{"compound": "C₄F₆", "space_group": "R-3m", "system": "biaxial ε∥ = +1%, (0001) plane", "method": "r²SCAN+D3(BJ)", "strain energy per atom [meV/atom]": 0.134, "mean in-plane normal stress in the tension-positive convention [GPa]": 0.154}
{"compound": "Ag₂RbTe₂Tl", "space_group": "Pmma", "system": "P2/m-ordered, unlike-pair fraction 50%", "method": "hybrid DFT (HSE06)", "remark": "doubtful: a label or description may not fit the structure that was computed", "calculated E_gap [eV]": 1.23}